## NiNbO4 (I4_1md, no. 109), (100)-oriented surface, 9.8 Å film
DFT-PBEsol results
surface energy: 0.69 J/m²

## La2RuPd (Fm-3m), (110) surface, 5.0 Å film
r²SCAN+SOC results
theoretical band gap: 0.00 eV

## AgSbS2 (P2/c), (001) surface, 10.8 Å film
HSEsol results
ionization energy: 5.94 eV

## Ba3Sb2P (P-62m, no. 189)
DFT-HSE06 results
theoretical widest gap near the Fermi level: 0.878 eV
theoretical gap between filled and empty levels: 0.878 eV

## HfZr2TaSe8 (C2/m, no. 12), Cl substituting for Se (site 4 of 4), 1 in 16
HSE06+D3(BJ) results
density of states within about 0.4 eV of the Fermi level: 0.315 states/eV per atom

## Ag8Cu, (100) surface slab, about 9 Å thick ({731} on the underlying cubic axes), with Pd for the outermost Ag
DFT-HSE06 results
theoretical band gap: 0.00 eV

## Cs2RbI3Br6 (C2/m)
PET-OMat-S (machine-learned potential) results
formation energy: -1.13 eV per atom

## Fe2Al3Si (Fd-3m)
rMS-RPBEl results
remark: doubtful: it includes the strain energy of another functional's geometry
formation energy: -0.35 eV per atom